Relaxed structures from a DFT study of an As vacancy near the interface of pseudomorphic Al0.25Ga0.75As on GaAs(001)

They can include metastable forms and reference structures, such as a clean host or a free molecule. Learned potentials proposed many of the starting structures, and made any amorphous part.

A periodic cell (Al12As95Ga84, charge -1), relaxed in r2SCAN:
191
Lattice="11.3359 0 0 0 11.3359 0 0 0 34.0223" pbc="T T T"
As 1.433 1.395 0.706
As 7.099 1.397 0.703
As 4.272 4.236 0.704
As 9.939 4.237 0.703
As 1.432 7.064 0.702
As 7.1 7.064 0.704
As 4.272 9.905 0.702
As 9.941 9.903 0.706
Ga 0.018 2.815 2.131
Ga 5.688 2.814 2.133
Ga 2.852 5.648 2.131
Ga 8.521 5.648 2.133
Ga 0.023 8.481 2.134
Ga 5.688 8.483 2.131
Ga 2.855 11.313 2.134
Ga 8.521 11.317 2.131
As 9.943 1.392 3.548
As 1.44 4.227 3.547
As 4.276 7.059 3.546
As 7.109 9.895 3.547
As 4.279 1.39 3.55
As 7.11 4.226 3.552
As 9.945 7.057 3.55
As 1.448 9.888 3.553
Ga 2.858 2.805 4.972
Ga 8.529 2.806 4.979
Ga 0.028 5.639 4.979
Ga 5.692 5.643 4.974
Ga 2.868 8.467 4.985
Ga 8.53 8.477 4.972
Ga 0.028 11.307 4.969
Ga 5.697 11.308 4.979
As 1.448 1.381 6.385
As 7.122 1.381 6.397
As 4.279 4.22 6.385
As 9.955 4.214 6.397
As 1.451 7.043 6.399
As 7.116 7.057 6.385
As 4.292 9.885 6.399
As 9.954 9.888 6.385
Ga 0.037 2.788 7.826
Ga 5.694 2.8 7.809
Ga 2.862 5.613 7.833
Ga 8.535 5.642 7.809
Ga 0.04 8.475 7.815
Ga 5.722 8.474 7.833
Ga 2.86 11.295 7.815
Ga 8.548 11.299 7.826
As 4.281 1.376 9.22
As 7.122 4.213 9.213
As 4.277 7.058 9.22
As 9.96 7.054 9.22
As 1.444 9.891 9.239
As 9.976 1.359 9.255
As 1.457 4.174 9.258
As 7.161 9.878 9.258
Ga 8.543 2.792 10.635
Ga 0.035 5.633 10.636
Ga 5.7 5.636 10.621
Ga 5.702 11.3 10.636
Ga 2.852 2.717 10.709
Ga 2.864 8.471 10.66
Ga 8.618 8.483 10.709
Ga 0.05 11.285 10.728
As 7.127 1.379 12.047
As 4.289 4.202 12.024
As 9.956 4.208 12.047
As 7.133 7.047 12.024
As 1.421 7.06 12.049
As 4.275 9.914 12.049
As 1.51 1.256 12.207
As 10.079 9.825 12.207
Ga 2.877 5.648 13.404
Ga 5.687 8.459 13.404
Ga 0.079 2.811 13.452
Ga 5.706 2.817 13.453
Ga 8.518 5.63 13.453
Ga 8.524 11.256 13.453
Ga 0.25 8.44 13.797
Ga 2.895 11.086 13.798
As 9.879 1.456 14.83
As 4.136 7.2 14.803
As 4.305 1.448 14.878
As 1.418 4.29 14.864
As 7.035 4.301 14.863
As 9.888 7.031 14.877
As 7.045 9.918 14.864
Ga 2.337 8.998 15.326
Ga 2.856 2.875 16.23
Ga 8.461 8.48 16.229
Ga 8.448 2.888 16.298
Ga 0.006 5.713 16.329
Ga 5.568 5.768 16.254
Ga 5.622 11.329 16.33
Ga 11.085 0.252 16.52
As 1.481 7.279 17.486
As 4.055 9.854 17.485
As 7.066 1.431 17.698
As 1.452 1.461 17.704
As 4.22 4.302 17.686
As 9.904 4.27 17.698
As 7.034 7.117 17.686
As 9.875 9.884 17.704
Ga 2.769 5.797 18.995
Ga 5.539 8.568 18.994
Ga 8.466 0.026 19.121
Ga 5.642 2.868 19.091
Ga 11.31 2.871 19.121
Ga 8.468 5.694 19.091
Ga 0.047 8.468 19.053
Ga 2.87 11.289 19.053
As 4.222 1.435 20.497
As 9.909 1.428 20.532
As 1.415 4.318 20.48
As 7.066 4.271 20.521
As 4.219 7.118 20.491
As 9.901 7.115 20.496
As 1.402 9.935 20.503
As 7.019 9.921 20.479
Al 5.645 0.025 21.911
Al 11.332 0.005 21.927
Ga 2.814 2.87 21.904
Ga 8.484 2.853 21.938
Al 5.638 5.699 21.906
Al 11.311 5.691 21.911
Ga 2.815 8.522 21.922
Ga 8.466 8.523 21.904
As 1.405 1.438 23.34
As 7.066 1.424 23.35
As 4.24 4.273 23.341
As 9.913 4.271 23.349
As 1.397 7.096 23.346
As 7.063 7.097 23.341
As 4.241 9.939 23.346
As 9.899 9.932 23.34
Ga 2.825 0.019 24.762
Ga 8.49 0.01 24.766
Ga 5.653 2.85 24.763
Ga 11.327 2.846 24.766
Ga 2.819 5.681 24.763
Ga 8.487 5.683 24.763
Ga 5.656 8.517 24.763
Ga 11.317 8.512 24.762
As 4.245 1.427 26.194
As 9.912 1.425 26.192
As 1.413 4.257 26.195
As 7.079 4.258 26.191
As 4.242 7.094 26.191
As 9.909 7.092 26.194
As 1.409 9.927 26.186
As 7.08 9.924 26.195
Al 5.664 0.006 27.607
Al 11.332 0.005 27.605
Ga 2.83 2.84 27.619
Ga 8.497 2.839 27.616
Al 5.662 5.675 27.605
Al 11.331 5.673 27.607
Ga 2.827 8.509 27.613
Ga 8.497 8.507 27.619
As 1.415 1.411 29.035
As 7.083 1.412 29.036
As 4.257 4.255 29.036
As 9.924 4.253 29.036
As 1.414 7.081 29.034
As 7.082 7.079 29.036
As 4.256 9.922 29.034
As 9.925 9.922 29.035
Ga 0.003 2.83 30.459
Ga 5.672 2.832 30.459
Ga 2.837 5.666 30.459
Ga 8.505 5.665 30.459
Ga 0.004 8.499 30.459
Ga 5.671 8.499 30.459
Ga 2.837 11.333 30.459
Ga 8.506 11.333 30.459
As 4.26 1.409 31.883
As 9.928 1.408 31.884
As 1.427 4.24 31.883
As 7.095 4.241 31.884
As 4.26 7.077 31.883
As 9.928 7.077 31.883
As 1.427 9.909 31.884
As 7.096 9.909 31.883
Ga 2.845 2.822 33.312
Ga 8.513 2.823 33.31
Al 0.011 5.657 33.301
Al 5.679 5.657 33.302
Ga 2.845 8.491 33.31
Ga 8.514 8.491 33.312
Al 0.012 11.324 33.303
Al 5.68 11.325 33.301

A periodic cell (Al12As95Ga84, charge +3), relaxed in r2SCAN:
191
Lattice="11.3359 0 0 0 11.3359 0 0 0 34.0223" pbc="T T T"
As 1.414 1.415 0.695
As 7.083 1.417 0.695
As 4.252 4.252 0.695
As 9.919 4.253 0.695
As 1.417 7.086 0.696
As 7.084 7.084 0.695
As 4.25 9.919 0.696
As 9.921 9.922 0.696
Ga 8.501 0.001 2.124
Ga 5.668 2.835 2.126
Ga 11.335 2.834 2.124
Ga 2.834 5.668 2.124
Ga 8.502 5.668 2.126
Ga 0.003 8.506 2.127
Ga 5.667 8.502 2.124
Ga 2.83 11.333 2.127
As 4.249 1.414 3.531
As 9.918 1.418 3.534
As 1.416 4.252 3.531
As 7.084 4.252 3.537
As 4.253 7.083 3.534
As 9.922 7.087 3.531
As 1.416 9.921 3.546
As 7.084 9.92 3.531
Ga 11.33 0.006 4.972
Ga 2.831 2.831 4.958
Ga 8.502 2.834 4.967
Ga 0.002 5.671 4.96
Ga 5.667 5.668 4.968
Ga 2.839 8.497 4.97
Ga 8.505 8.505 4.959
Ga 5.664 11.334 4.96
As 1.414 1.426 6.376
As 7.077 1.415 6.367
As 4.248 4.243 6.368
As 9.921 4.259 6.368
As 1.421 7.077 6.376
As 7.093 7.088 6.368
As 4.259 9.916 6.376
As 9.91 9.923 6.376
Ga 8.482 0 7.805
Ga 5.663 2.83 7.801
Ga 0 2.854 7.805
Ga 2.833 5.649 7.805
Ga 8.506 5.673 7.8
Ga 0.007 8.51 7.795
Ga 5.687 8.502 7.805
Ga 2.826 11.329 7.795
As 4.242 1.408 9.203
As 9.899 1.437 9.186
As 1.417 4.251 9.243
As 7.085 4.251 9.201
As 4.271 7.065 9.186
As 9.927 7.094 9.203
As 1.417 9.919 9.208
As 7.085 9.92 9.243
Ga 11.308 0.028 10.595
Ga 8.493 2.843 10.633
Ga 5.676 5.659 10.633
Ga 2.861 8.475 10.595
Ga 5.632 0 10.656
Ga 2.833 2.798 10.655
Ga 0 5.705 10.655
Ga 8.538 8.502 10.655
As 7.072 1.413 12.037
As 4.247 4.239 12.037
As 9.923 4.263 12.037
As 7.096 7.09 12.037
As 1.398 1.362 12.056
As 1.436 7.14 12.055
As 4.196 9.9 12.056
As 9.974 9.938 12.056
Ga 0.022 2.845 13.428
Ga 2.812 5.657 13.428
Ga 5.679 8.524 13.428
Ga 8.49 11.314 13.429
Ga 5.601 2.767 13.463
Ga 8.569 5.735 13.462
Ga 0.355 8.858 13.518
Ga 2.479 10.982 13.515
As 4.097 1.265 14.79
As 9.888 1.448 14.821
As 7.085 4.251 14.822
As 4.281 7.056 14.821
As 10.071 7.239 14.79
As 1.417 4.251 14.86
As 7.085 9.919 14.86
Ga 5.643 0.023 16.227
Ga 2.856 2.81 16.23
Ga 11.313 5.693 16.226
Ga 8.527 8.479 16.23
Ga 8.472 2.864 16.288
Ga 5.698 5.638 16.284
Ga 11.121 0.216 16.471
Ga 3.053 8.283 16.479
As 1.45 1.433 17.703
As 7.061 1.416 17.671
As 4.253 4.231 17.671
As 9.92 4.275 17.671
As 1.38 7.067 17.703
As 7.105 7.083 17.671
As 9.904 9.886 17.702
As 4.269 9.956 17.703
Ga 8.478 0.019 19.112
Ga 5.667 2.834 19.111
Ga 11.316 2.858 19.113
Ga 2.852 5.644 19.113
Ga 8.502 5.669 19.111
Ga 0.012 8.515 19.148
Ga 5.692 8.483 19.113
Ga 2.821 11.324 19.149
As 4.249 1.421 20.528
As 9.909 1.427 20.519
As 1.419 4.248 20.527
As 7.087 4.249 20.522
As 4.254 7.082 20.519
As 9.915 7.088 20.527
As 7.088 9.916 20.526
As 1.42 9.917 20.557
Al 5.666 0.001 21.946
Al 11.325 0.011 21.949
Al 5.671 5.665 21.942
Al 11.335 5.671 21.945
Ga 2.834 2.832 21.962
Ga 8.497 2.839 21.958
Ga 2.845 8.492 21.967
Ga 8.504 8.501 21.962
As 1.409 1.416 23.364
As 7.081 1.414 23.361
As 4.255 4.256 23.362
As 9.922 4.256 23.361
As 1.416 7.078 23.364
As 7.08 7.081 23.361
As 4.258 9.92 23.365
As 9.919 9.927 23.364
Ga 2.832 -0.001 24.786
Ga 8.499 0.002 24.791
Ga 5.667 2.834 24.787
Ga 11.334 2.838 24.791
Ga 2.835 5.666 24.791
Ga 8.502 5.669 24.788
Ga 0 8.503 24.786
Ga 5.67 8.501 24.791
As 4.248 1.419 26.2
As 9.916 1.42 26.202
As 1.419 4.25 26.203
As 7.086 4.25 26.2
As 4.25 7.087 26.202
As 9.917 7.088 26.2
As 1.418 9.917 26.201
As 7.087 9.918 26.203
Al -0.001 0.001 27.619
Al 5.666 0.001 27.619
Ga 2.834 2.833 27.631
Ga 8.501 2.836 27.631
Al 0 5.67 27.62
Al 5.669 5.668 27.62
Ga 2.834 8.502 27.631
Ga 8.503 8.503 27.631
As 1.414 1.414 29.038
As 7.081 1.415 29.037
As 4.254 4.254 29.037
As 9.921 4.255 29.037
As 1.414 7.083 29.038
As 7.083 7.083 29.037
As 4.253 9.922 29.038
As 9.922 9.922 29.038
Ga 2.833 0 30.465
Ga 8.5 0.001 30.465
Ga -0.001 2.835 30.465
Ga 5.667 2.834 30.465
Ga 2.834 5.667 30.465
Ga 8.502 5.669 30.465
Ga 0 8.503 30.465
Ga 5.668 8.502 30.465
As 4.249 1.418 31.879
As 9.917 1.419 31.878
As 1.418 4.25 31.88
As 7.086 4.25 31.878
As 4.25 7.086 31.878
As 9.918 7.087 31.879
As 1.418 9.918 31.878
As 7.086 9.918 31.88
Al -0.001 0.001 33.3
Al 5.667 0 33.303
Ga 2.833 2.833 33.31
Ga 8.501 2.835 33.308
Al 0 5.669 33.303
Al 5.668 5.668 33.301
Ga 2.834 8.502 33.307
Ga 8.502 8.503 33.31

A periodic cell (Al12As95Ga84, charge +2, net moment 1 μB), relaxed in r2SCAN:
191
Lattice="11.3359 0 0 0 11.3359 0 0 0 34.0223" pbc="T T T"
As 1.411 1.425 0.701
As 7.077 1.426 0.702
As 4.248 4.263 0.702
As 9.915 4.263 0.701
As 1.41 7.096 0.704
As 7.078 7.093 0.701
As 4.247 9.931 0.701
As 9.916 9.931 0.702
Ga 2.832 0.015 2.128
Ga 8.499 0.015 2.127
Ga 5.666 2.85 2.13
Ga 11.334 2.848 2.125
Ga 2.832 5.683 2.127
Ga 8.5 5.683 2.128
Ga 5.665 8.516 2.125
Ga 11.333 8.52 2.133
As 4.246 1.436 3.544
As 9.915 1.438 3.541
As 1.411 4.27 3.54
As 7.08 4.272 3.546
As 4.249 7.104 3.542
As 9.913 7.104 3.545
As 1.413 9.944 3.55
As 7.079 9.938 3.54
Ga 5.666 0.022 4.963
Ga 11.333 0.034 4.971
Ga 2.83 2.859 4.964
Ga 8.503 2.859 4.966
Ga 5.667 5.695 4.969
Ga 11.334 5.69 4.963
Ga 2.835 8.524 4.965
Ga 8.496 8.526 4.965
As 7.082 1.442 6.376
As 1.407 1.462 6.392
As 4.244 4.281 6.38
As 9.916 4.282 6.385
As 1.414 7.109 6.377
As 7.08 7.117 6.39
As 4.251 9.945 6.383
As 9.914 9.946 6.378
Ga 2.825 0.029 7.788
Ga 8.504 0.034 7.796
Ga 0 2.891 7.826
Ga 5.67 2.868 7.789
Ga 2.832 5.702 7.803
Ga 8.506 5.704 7.806
Ga 5.665 8.535 7.815
Ga 11.331 8.528 7.794
As 4.24 1.452 9.196
As 9.919 1.451 9.217
As 7.081 4.286 9.209
As 4.236 7.121 9.229
As 9.924 7.123 9.229
As 1.414 9.943 9.205
As 7.105 9.946 9.227
As 1.4 4.34 9.258
Ga 5.679 0.051 10.597
Ga 2.843 2.894 10.604
Ga 8.506 2.88 10.622
Ga 5.665 5.702 10.625
Ga 2.781 8.507 10.646
Ga 11.31 11.33 10.616
Ga 0.007 5.791 10.726
Ga 8.529 8.531 10.665
As 1.376 1.464 12.006
As 7.065 1.468 12.022
As 4.231 4.303 12.044
As 9.927 4.286 12.05
As 7.087 7.109 12.047
As 4.273 9.904 12.017
As 9.944 9.951 12.099
As 1.361 7.277 12.218
Ga 3.079 0.274 13.198
Ga 8.481 0.052 13.417
Ga 5.682 2.901 13.44
Ga 2.78 5.705 13.446
Ga 11.309 2.855 13.481
Ga 8.532 5.718 13.458
Ga 5.705 8.533 13.48
Ga 0.069 8.872 13.828
As 4.272 7.065 14.841
As 9.943 1.365 14.854
As 4.288 1.455 14.896
As 1.419 4.249 14.871
As 7.13 4.258 14.866
As 9.949 7.139 14.881
As 7.131 9.921 14.87
Ga 0.056 10.96 15.927
Ga 2.778 2.792 16.306
Ga 8.525 2.791 16.286
Ga 5.675 5.614 16.303
Ga 11.307 5.648 16.26
Ga 8.489 8.452 16.326
Ga 5.704 11.308 16.262
Ga 3.031 8.262 16.514
As 1.349 1.217 17.521
As 7.084 1.397 17.692
As 4.234 4.204 17.691
As 9.924 4.22 17.688
As 1.373 7.031 17.73
As 7.066 7.037 17.713
As 4.27 9.933 17.709
As 9.945 9.889 17.65
Ga 11.335 2.712 19.017
Ga 5.661 2.803 19.12
Ga 2.839 5.606 19.139
Ga 8.502 5.626 19.123
Ga 5.676 8.456 19.14
Ga 11.311 8.499 19.129
Ga 2.784 11.326 19.09
Ga 8.524 11.311 19.082
As 4.229 1.381 20.51
As 9.92 1.382 20.514
As 1.396 4.154 20.479
As 7.082 4.215 20.532
As 4.237 7.055 20.538
As 9.914 7.053 20.528
As 1.418 9.89 20.532
As 7.104 9.894 20.512
Ga 2.828 2.798 21.949
Ga 8.504 2.801 21.95
Al 0 5.609 21.914
Al 5.667 5.638 21.948
Al 5.663 11.304 21.924
Al 11.333 11.308 21.943
Ga 2.825 8.474 21.965
Ga 8.501 8.47 21.958
As 1.403 7.035 23.346
As 1.407 1.386 23.363
As 7.074 1.382 23.35
As 4.245 4.225 23.356
As 9.921 4.224 23.356
As 7.076 7.057 23.363
As 4.255 9.897 23.357
As 9.918 9.897 23.361
Ga 5.665 2.808 24.779
Ga 11.334 2.811 24.787
Ga 2.83 5.642 24.783
Ga 8.502 5.644 24.783
Ga 5.665 8.48 24.788
Ga 11.332 8.468 24.777
Ga 2.833 11.312 24.784
Ga 8.496 11.312 24.784
As 4.246 1.399 26.2
As 9.91 1.399 26.2
As 1.413 4.23 26.202
As 7.081 4.229 26.196
As 4.243 7.067 26.199
As 9.912 7.066 26.201
As 1.414 9.892 26.193
As 7.081 9.899 26.203
Ga 2.832 2.819 27.63
Ga 8.498 2.82 27.629
Al 5.666 5.653 27.615
Al 11.334 5.653 27.62
Ga 2.831 8.486 27.629
Ga 8.5 8.487 27.63
Al 5.666 11.322 27.619
Al 11.334 11.318 27.613
As 1.408 1.402 29.036
As 7.077 1.405 29.04
As 4.25 4.245 29.038
As 9.916 4.245 29.039
As 1.409 7.072 29.04
As 7.076 7.071 29.038
As 4.248 9.912 29.039
As 9.918 9.913 29.038
Ga 5.665 2.829 30.466
Ga 11.333 2.828 30.464
Ga 2.832 5.663 30.466
Ga 8.499 5.663 30.466
Ga 5.665 8.496 30.465
Ga 11.333 8.497 30.466
Ga 2.831 11.33 30.465
Ga 8.5 11.331 30.465
As 4.244 1.418 31.882
As 9.913 1.418 31.883
As 1.413 4.25 31.883
As 7.08 4.25 31.883
As 4.245 7.086 31.884
As 9.913 7.086 31.883
As 1.413 9.918 31.883
As 7.081 9.918 31.883
Al 5.666 0.005 33.303
Al 11.334 0.005 33.303
Ga 2.832 2.839 33.311
Ga 8.499 2.839 33.311
Al 5.666 5.673 33.303
Al 11.334 5.674 33.304
Ga 2.831 8.507 33.311
Ga 8.5 8.507 33.311

A periodic cell (Al12As95Ga84, charge +1), relaxed in r2SCAN:
191
Lattice="11.3359 0 0 0 11.3359 0 0 0 34.0223" pbc="T T T"
As 1.423 1.41 0.704
As 7.091 1.411 0.704
As 4.262 4.249 0.704
As 9.929 4.25 0.703
As 1.423 7.08 0.705
As 7.091 7.078 0.704
As 4.261 9.918 0.703
As 9.932 9.917 0.706
Ga 2.847 -0.001 2.123
Ga 8.515 -0.001 2.122
Ga 0.012 2.833 2.12
Ga 5.682 2.833 2.124
Ga 2.847 5.667 2.122
Ga 8.515 5.667 2.123
Ga 0.015 8.501 2.127
Ga 5.681 8.501 2.12
As 4.269 1.413 3.545
As 9.936 1.415 3.543
As 1.433 4.248 3.541
As 7.103 4.249 3.547
As 4.27 7.081 3.542
As 9.936 7.08 3.546
As 7.101 9.916 3.541
As 1.438 9.917 3.551
Ga 0.02 0.003 4.958
Ga 2.853 2.834 4.954
Ga 8.527 2.835 4.96
Ga 0.022 5.664 4.958
Ga 5.691 5.671 4.959
Ga 2.865 8.5 4.963
Ga 8.521 8.502 4.955
Ga 5.691 11.334 4.957
As 1.441 1.42 6.382
As 7.112 1.412 6.379
As 9.948 4.248 6.389
As 4.274 4.25 6.375
As 1.442 7.082 6.377
As 7.114 7.084 6.385
As 4.293 9.911 6.391
As 9.94 9.918 6.377
Ga 8.533 0 7.794
Ga 0.031 2.834 7.807
Ga 5.699 2.838 7.781
Ga 2.866 5.672 7.789
Ga 8.535 5.673 7.798
Ga 0.023 8.499 7.786
Ga 5.722 8.504 7.817
Ga 2.86 11.329 7.78
As 4.283 1.408 9.195
As 9.952 1.405 9.227
As 7.117 4.249 9.207
As 1.441 4.273 9.226
As 4.282 7.087 9.216
As 9.954 7.091 9.227
As 1.439 9.918 9.203
As 7.17 9.905 9.255
Ga 5.725 0.012 10.597
Ga 2.883 2.847 10.591
Ga 8.533 2.833 10.619
Ga 5.711 5.674 10.616
Ga 2.825 8.479 10.61
Ga 0.003 11.286 10.638
Ga 0.026 5.697 10.659
Ga 8.62 8.51 10.716
As 1.4 1.441 12.015
As 7.134 1.4 12.042
As 4.3 4.234 12.021
As 9.941 4.255 12.045
As 7.117 7.094 12.048
As 4.296 9.88 12.005
As 1.447 7.113 12.099
As 10.105 9.868 12.211
Ga 3.103 0.244 13.197
Ga 5.732 2.85 13.436
Ga 2.883 5.651 13.414
Ga 8.536 11.285 13.442
Ga 0.029 2.873 13.476
Ga 8.55 5.699 13.454
Ga 5.687 8.478 13.478
Ga 0.357 8.577 13.816
As 9.899 1.437 14.84
As 4.285 1.455 14.895
As 1.419 4.296 14.87
As 7.091 4.295 14.866
As 4.196 7.113 14.855
As 9.97 7.118 14.882
As 7.083 9.921 14.871
Ga 2.459 8.564 15.935
Ga 8.45 2.841 16.305
Ga 2.805 2.87 16.265
Ga 5.624 5.692 16.282
Ga 11.287 5.658 16.32
Ga 8.481 8.475 16.263
Ga 5.625 11.282 16.3
Ga 11.106 0.185 16.498
As 4.058 9.856 17.527
As 1.427 1.431 17.708
As 7.035 1.398 17.691
As 9.875 4.236 17.712
As 4.233 4.253 17.692
As 1.385 7.109 17.653
As 7.051 7.087 17.689
As 9.869 9.879 17.73
Ga 5.55 8.502 19.022
Ga 8.441 0.007 19.14
Ga 5.637 2.828 19.121
Ga 11.289 2.841 19.14
Ga 2.81 5.691 19.085
Ga 8.46 5.668 19.124
Ga 11.332 8.477 19.131
Ga 2.824 11.287 19.093
As 4.211 1.402 20.512
As 9.882 1.409 20.54
As 7.054 4.243 20.534
As 1.397 4.263 20.513
As 4.213 7.092 20.516
As 9.881 7.084 20.53
As 1.393 9.915 20.534
As 6.998 9.895 20.484
Ga 2.803 2.829 21.945
Al 5.634 5.67 21.938
Al 11.305 5.666 21.944
Ga 8.444 8.5 21.936
Al 5.632 11.332 21.937
Ga 8.47 2.834 21.969
Ga 2.806 8.5 21.962
Al 11.307 11.328 21.952
As 1.386 1.411 23.361
As 7.05 1.403 23.361
As 4.226 4.25 23.354
As 9.9 4.252 23.367
As 1.386 7.075 23.363
As 7.048 7.076 23.362
As 4.23 9.919 23.366
As 9.879 9.915 23.35
Ga 2.811 -0.001 24.788
Ga 5.642 2.832 24.784
Ga 11.315 2.831 24.792
Ga 2.81 5.662 24.788
Ga 8.478 5.668 24.788
Ga 5.644 8.5 24.792
Ga 11.303 8.498 24.78
Ga 8.476 11.332 24.788
As 4.23 1.415 26.205
As 9.897 1.413 26.204
As 1.4 4.245 26.208
As 7.066 4.244 26.202
As 4.229 7.08 26.204
As 9.896 7.082 26.206
As 1.393 9.913 26.198
As 7.067 9.912 26.208
Ga 2.82 2.832 27.636
Ga 8.486 2.832 27.632
Al 5.653 5.665 27.62
Al 11.321 5.666 27.621
Ga 2.815 8.5 27.629
Ga 8.487 8.5 27.636
Al 5.653 11.335 27.621
Al 11.32 11.333 27.62
As 1.402 1.408 29.044
As 7.07 1.409 29.044
As 4.246 4.251 29.044
As 9.912 4.25 29.043
As 1.402 7.077 29.044
As 7.07 7.076 29.044
As 4.243 9.918 29.041
As 9.913 9.919 29.044
Ga 5.662 2.832 30.467
Ga 11.33 2.832 30.466
Ga 2.828 5.666 30.466
Ga 8.496 5.666 30.466
Ga 5.661 8.5 30.465
Ga 11.33 8.5 30.466
Ga 2.828 11.333 30.466
Ga 8.496 11.334 30.467
As 4.249 1.413 31.886
As 9.917 1.413 31.888
As 1.417 4.246 31.887
As 7.084 4.246 31.887
As 4.249 7.082 31.887
As 9.917 7.082 31.887
As 1.416 9.914 31.887
As 7.084 9.914 31.887
Al 5.671 -0.001 33.301
Ga 2.838 2.832 33.309
Ga 8.505 2.833 33.309
Al 0.004 5.667 33.302
Al 5.672 5.667 33.301
Ga 2.837 8.501 33.309
Ga 8.506 8.501 33.309
Al 0.004 11.334 33.302

A periodic cell (Al12As95Ga84, charge -1), relaxed in r2SCAN:
191
Lattice="11.3359 0 0 0 11.3359 0 0 0 34.0223" pbc="T T T"
As 1.413 1.415 0.712
As 7.081 1.415 0.712
As 4.255 4.253 0.712
As 9.921 4.256 0.712
As 1.414 7.083 0.712
As 7.082 7.082 0.712
As 4.252 9.924 0.714
As 9.924 9.921 0.714
Ga 2.83 0.001 2.146
Ga 8.501 0.001 2.14
Ga 5.668 2.835 2.144
Ga 11.335 2.835 2.14
Ga 2.835 5.668 2.14
Ga 8.501 5.669 2.144
Ga 0.004 8.502 2.146
Ga 5.668 8.503 2.14
As 4.251 1.418 3.564
As 9.917 1.419 3.56
As 1.416 4.252 3.558
As 7.084 4.252 3.566
As 4.253 7.084 3.56
As 9.919 7.085 3.564
As 1.417 9.92 3.572
As 7.084 9.92 3.559
Ga 11.323 0.001 4.996
Ga 2.831 2.836 4.989
Ga 8.502 2.833 4.994
Ga 0.003 5.667 4.99
Ga 5.667 5.671 4.994
Ga 2.846 8.503 4.995
Ga 8.503 8.506 4.99
Ga 5.667 11.334 4.99
As 1.419 1.411 6.403
As 7.082 1.413 6.409
As 9.926 4.246 6.41
As 4.244 4.257 6.41
As 1.415 7.093 6.402
As 7.088 7.091 6.409
As 4.272 9.911 6.421
As 9.898 9.928 6.421
Ga 0.003 2.819 7.839
Ga 5.66 2.828 7.828
Ga 2.831 5.685 7.839
Ga 8.51 5.675 7.828
Ga 0.004 8.518 7.831
Ga 2.83 11.321 7.831
Ga 5.702 8.508 7.872
Ga 8.468 11.331 7.872
As 4.25 1.395 9.239
As 1.417 4.252 9.241
As 7.085 4.252 9.224
As 9.92 7.109 9.24
As 9.924 1.392 9.259
As 4.245 7.111 9.26
As 1.417 9.92 9.259
As 7.085 9.92 9.352
Ga 2.839 2.817 10.648
Ga 8.489 2.82 10.644
Ga 5.681 5.683 10.644
Ga 11.331 5.688 10.648
Ga 2.837 8.527 10.72
Ga 11.332 11.312 10.719
Ga 8.602 8.528 10.768
Ga 5.568 11.311 10.767
As 4.295 4.209 12.026
As 9.875 4.294 12.026
As 1.399 1.448 12.076
As 7.108 1.376 12.067
As 1.435 7.056 12.078
As 7.062 7.128 12.068
As 10.125 9.835 12.266
As 4.045 10.004 12.265
Ga 11.298 2.893 13.419
Ga 2.872 5.61 13.419
Ga 5.692 2.807 13.464
Ga 8.478 5.696 13.465
Ga 5.61 8.543 13.471
Ga 8.56 11.296 13.47
Ga 2.44 0.087 13.886
Ga 0.395 8.417 13.89
As 9.954 1.432 14.839
As 4.216 7.072 14.839
As 4.247 1.45 14.885
As 1.418 4.251 14.867
As 7.085 4.251 14.865
As 9.922 7.054 14.886
As 7.086 9.919 14.874
Ga 0.447 0.079 15.854
Ga 2.388 8.422 15.86
Ga 8.494 2.799 16.278
Ga 2.88 2.889 16.305
Ga 11.29 5.613 16.301
Ga 5.676 5.703 16.275
Ga 8.568 8.541 16.276
Ga 5.602 11.297 16.271
As 4.041 9.824 17.473
As 10.133 10.018 17.472
As 1.447 1.444 17.663
As 7.066 1.374 17.665
As 9.88 4.214 17.709
As 4.293 4.291 17.71
As 1.383 7.053 17.666
As 7.1 7.125 17.666
Ga 5.57 8.525 18.974
Ga 11.325 8.533 19.02
Ga 2.844 11.306 19.02
Ga 8.602 11.315 18.973
Ga 5.686 2.818 19.094
Ga 11.328 2.813 19.086
Ga 2.843 5.689 19.088
Ga 8.484 5.684 19.094
As 7.088 9.92 20.389
As 4.246 1.393 20.483
As 9.919 1.396 20.503
As 1.418 4.249 20.495
As 7.086 4.249 20.518
As 4.248 7.11 20.503
As 9.921 7.112 20.481
As 1.418 9.919 20.485
Ga 2.833 2.82 21.906
Ga 8.508 2.827 21.921
Al 0 5.681 21.895
Al 5.661 5.675 21.91
Ga 2.827 8.518 21.917
Ga 8.468 8.508 21.874
Al 0.005 11.321 21.909
Al 5.7 11.329 21.866
As 1.413 1.408 23.338
As 7.081 1.406 23.333
As 4.248 4.25 23.332
As 9.93 4.259 23.332
As 1.412 7.085 23.337
As 7.079 7.087 23.333
As 4.274 9.931 23.322
As 9.902 9.915 23.322
Ga 2.847 0.001 24.75
Ga 11.323 8.501 24.749
Ga 0.003 2.836 24.756
Ga 5.667 2.832 24.751
Ga 2.83 5.667 24.755
Ga 8.503 5.67 24.751
Ga 5.667 8.505 24.755
Ga 8.502 11.333 24.755
As 4.252 1.419 26.189
As 9.918 1.419 26.184
As 7.086 4.25 26.181
As 1.418 4.25 26.19
As 4.249 7.086 26.184
As 9.916 7.085 26.188
As 1.418 9.918 26.174
As 7.085 9.918 26.189
Al 0.003 0 27.597
Al 5.669 0 27.604
Ga 2.835 2.835 27.614
Ga 8.501 2.834 27.61
Al 5.668 5.668 27.599
Al 11.335 5.668 27.604
Ga 2.83 8.502 27.607
Ga 8.501 8.502 27.614
As 1.413 1.413 29.033
As 7.081 1.414 29.034
As 4.256 4.256 29.034
As 9.922 4.255 29.034
As 1.413 7.082 29.033
As 7.08 7.08 29.034
As 4.253 9.922 29.031
As 9.925 9.924 29.031
Ga 2.833 -0.001 30.459
Ga 8.503 0.001 30.459
Ga -0.001 2.834 30.459
Ga 5.668 2.835 30.459
Ga 2.834 5.669 30.459
Ga 8.501 5.668 30.459
Ga 0 8.503 30.459
Ga 5.666 8.502 30.459
As 4.25 1.418 31.885
As 9.918 1.418 31.887
As 1.417 4.251 31.886
As 7.085 4.251 31.886
As 4.25 7.087 31.887
As 9.918 7.087 31.885
As 1.417 9.919 31.886
As 7.085 9.919 31.886
Al 0 0 33.308
Al 5.667 0.001 33.308
Ga 2.834 2.834 33.316
Ga 8.501 2.835 33.316
Al 0 5.669 33.307
Al 5.668 5.668 33.307
Ga 2.834 8.503 33.317
Ga 8.503 8.502 33.316
